crystal  symmetry  system  theory  remark  result
rhombohedral ordered Sr0.5Ca0.5O  R-3m  at a pressure of 6 GPa  GGA-PBE  -  mean atomic volume 14.9 Å3/atom
orthorhombic Ge1 Mo1 O4  Cmmm  -  SevenNet-0 (machine-learned potential)  doubtful: it relaxed to a cell whose proportions differ from the given one's by over 8%  lowest Γ-point phonon frequency excluding acoustic modes (imaginary reported as negative) 113.5 1/cm